1. C16H28Cl6MnN4 in P-1: r2SCAN+rVV10 stiffness matrix element C44 10.4 GPa, stiffness matrix element C55 13.6 GPa, stiffness matrix element C66 6.7 GPa, stiffness matrix element C14 1.5 GPa, stiffness matrix element C15 6.4 GPa, stiffness matrix element C16 0.7 GPa
2. SrCrPu2N4 in Cmcm: r2SCAN Cr–N nearest-neighbor distance 1.85 Å, Pu–N nearest-neighbor distance 2.31 Å, Sr–N nearest-neighbor distance 2.82 Å
3. PdPt5Zn6 in P2/m: r2SCAN width of the photon-energy range with hyperbolic dispersion 0.00 eV, mean imaginary part of the interband dielectric function from 800 to 2500 nm 15
4. SrPbHg2F8 in I-4m2: r2SCAN ΔE_hull 5 meV per atom, crystal binding energy relative to isolated atoms 3.55 eV/atom, D_calc 7.62 g/cm3, ΔH_f (incl. SOC) -2.462 eV/atom
5. CaCu2O3 in Cmmm: r2SCAN+U magnetic moment per atom 0.0 μ_B/atom
6. Mg3NbRh4 in I4/mmm: r2SCAN absorption cross section per particle volume (C_abs/V) for a small sphere immersed in water, 400 to 700 nm 14 μm²/μm³, absorption cross section per particle volume (C_abs/V) for a small sphere immersed in water, 700 to 1350 nm 4.5 μm²/μm³
7. NiPt2Se6 in C2/m: r2SCAN+rVV10 bulk modulus K 40 GPa
8. C13H14BrNO in P-1: r2SCAN+rVV10 conduction-band density-of-states effective mass 8.6 mₑ, effective density of states for electrons at room temperature 6.3e+20 cm⁻³, energy separation to the next conduction band 0.02 eV, m_h* 41 mₑ, valence-band density-of-states effective mass 16 mₑ, valence-band effective DOS at room temperature 1.5e+21 cm⁻³
9. ZnTa2O6 (zinc tantalate) in Imm2: r2SCAN stiffness matrix element C11 406 GPa, stiffness matrix element C12 48.8 GPa, stiffness matrix element C13 177 GPa, stiffness matrix element C22 417 GPa, stiffness matrix element C23 82.4 GPa, stiffness matrix element C33 296 GPa
10. ScMg2 in Cmcm: r2SCAN μ_0M_s 0.033 T, spin polarization of the density of states at the Fermi level -2 %
11. PtF5 in C2/c: r2SCAN+rVV10 modulus of rigidity (G) 17.4 GPa, Young's modulus E 43.4 GPa, Poisson's ratio (μ) 0.25, D_calc 6.44 g/cm3, K 24.0 GPa, universal anisotropy 2.1
12. La5AuAl19 in I4mm: r2SCAN (remark: metallic, and in good metals electrons carry most of the heat) Pugh's ductility index (B/G) 2.26, speed of sound (longitudinal) 5.26 km/s, transverse sound velocity 2.78 km/s, average sound speed v_avg 3.10 km/s, Debye temperature θ_D 334 K, minimum lattice thermal conductivity κ_min 0.79 W/m·K
13. Hf3SbS8 in R-3m: r2SCAN+rVV10 electric field gradient (EFG) V_zz at hafnium nuclei 1.59 ×10²¹ V/m², asymmetry parameter η of the Hf EFG tensor 0.52, unsigned quadrupole coupling constant (QCC) of Hf 130 MHz, highest Hf NQR frequency 27.0 MHz, electric field gradient (EFG) V_zz at antimony nuclei -3.51 ×10²¹ V/m², asymmetry parameter η of the Sb EFG tensor 0.00
14. InSnSe in I4/mmm: HSE06 theoretical E_gap with SO coupling 0.00 eV
15. Cs2Sn(IO3)6 in R-3: r2SCAN splitting of the top two valence bands 0.01 eV
16. Sc2AgAu in P4/mmm: r2SCAN Re(ε) at 633 nm -2.8, imaginary part of the dielectric constant at a wavelength of 633 nm 5.8